With optB86b-vdW, we obtain for Ag₃BiCl₆ in No. 148 a total magnetic moment per atom of 0.00 μB per atom.